[r²SCAN+rVV10] NH2/H-terminated Si(100)-(2×1) (one of each per dimer, all NH2 on the same side of the dimer row), band of the symmetric N-H stretch of NH2 bonded to Si (2 modes per cell) at the reacting site after the step N-H* + HfCl4 → N-HfCl3* + HCl, cell covering 1.2 square nanometres (remark: the product may have lower forms): mean harmonic wavenumber weighted by IR intensity = 3487 1/cm, Morse estimate of the anharmonic vibrational wave number = 3329 1/cm, harmonic wavenumber with deuterium substituted for hydrogen = 2521 1/cm
[r²SCAN+rVV10] hydroxylated α-cristobalite SiO2(101) (single silanols, 4.9 OH/nm²), band of the bend of CH bonded to two C and Hf (mixed with the C-C stretch of CH bonded to two C and Hf; the 4th highest in wavenumber of 6 such; 2 modes per cell) at the reacting site after the step O-Hf(C5H5)(NMe2)2* → O-HfH(C5H5)(NMe2)* + MeN=CH2 (earlier: HfCp(NMe2)3 binds at O-H and loses NMe2 as HNMe2), cell covering 1.6 square nanometres (remark: such values missed their lab check in r2SCAN+rVV10; the product may have lower forms): mean harmonic wavenumber weighted by IR intensity = 1030 1/cm, harmonic wavenumber with deuterium substituted for hydrogen = 782 1/cm